{"compound": "ThAgLiK2O4", "space_group": "Cm", "method": "DFT-HSE06", "heat of formation [eV/atom]": -2.02}
{"compound": "Sr3Sc2O5Se", "space_group": "P4/mmm", "method": "DFT-PBEsol", "heat of formation [eV/atom]": -3.06}
{"compound": "V2TiSiC4", "space_group": "P3m1", "method": "vdW-DF3-opt1", "heat of formation [eV/atom]": -0.03}
{"compound": "Sc4N2O3", "space_group": "C2/m", "method": "r2SCAN+D3(BJ)-ATM", "remark": "doubtful: it includes the strain energy of another functional's geometry", "heat of formation [eV/atom]": -2.96}
{"compound": "Al2Ga2N3P", "space_group": "Pmm2", "method": "DFT-r2SCAN", "heat of formation [eV/atom]": -0.81}
{"compound": "AlAuS2", "space_group": "P3m1", "method": "DFT-HSE06", "heat of formation [eV/atom]": -0.66}
{"compound": "LiCuPt2", "space_group": "Fm-3m", "method": "PET-MAD-S 1.6 (machine-learned potential)", "heat of formation [eV/atom]": -0.36}
{"compound": "Bi3Pb2Zn2As", "space_group": "C2", "method": "DFT (LDA)", "heat of formation [eV/atom]": 0.10}
{"compound": "TiMn2CdO6", "space_group": "R3", "method": "DFT-PBEsol", "heat of formation [eV/atom]": -1.97}
{"compound": "MoHfB4", "space_group": "Immm", "method": "optB86b-vdW", "heat of formation [eV/atom]": -0.69}
{"compound": "Ga2InAg3O6", "space_group": "C2/m", "method": "MACE-MPA-0 (machine-learned potential)", "heat of formation [eV/atom]": -1.30}
{"compound": "AlMnV", "space_group": "I4mm", "method": "DFT-PBEsol", "heat of formation [eV/atom]": -0.31}
{"compound": "InGd5", "space_group": "P4/mmm", "method": "DFT-PBEsol", "heat of formation [eV/atom]": -0.16}
{"compound": "TiNiIrSn", "space_group": "I-4m2", "method": "AM05", "heat of formation [eV/atom]": -0.51}
{"compound": "Hf2V4CN5", "space_group": "P3m1", "method": "DFT-HSE06", "remark": "doubtful: it includes the strain energy of another functional's geometry", "heat of formation [eV/atom]": -1.09}
{"compound": "BiBaS3", "space_group": "Imma", "method": "MS2", "remark": "doubtful: it includes the strain energy of another functional's geometry", "heat of formation [eV/atom]": -0.98}
{"compound": "ordered Ag2GeTe2.5S0.5", "space_group": "Cm", "method": "vdW-DF2", "heat of formation [eV/atom]": -0.11}
{"compound": "AgPd3", "space_group": "Cmmm", "method": "DFT-HSE06", "remark": "doubtful: it includes the strain energy of another functional's geometry", "heat of formation [eV/atom]": -0.06}
{"compound": "W2TaB6", "space_group": "R-3m", "method": "r2SCAN+rVV10", "heat of formation [eV/atom]": -0.29}
{"compound": "NaScTe2", "space_group": "R3m", "method": "DFT-HSE06", "heat of formation [eV/atom]": -1.33}
{"compound": "VHfC", "space_group": "Pmn21", "method": "r2SCAN+SOC", "heat of formation [eV/atom]": -0.58}
{"compound": "Ti4Hf2C3N", "space_group": "C2", "method": "DFT-r2SCAN", "heat of formation [eV/atom]": -1.14}
{"compound": "ordered PbHgSe0.5Te1.5", "space_group": "R-3m", "method": "r2SCAN+rVV10", "heat of formation [eV/atom]": -0.26}
{"compound": "ordered LiScSe1.5Te0.5", "space_group": "C2", "method": "PET-MAD-S 1.6 (machine-learned potential)", "heat of formation [eV/atom]": -1.53}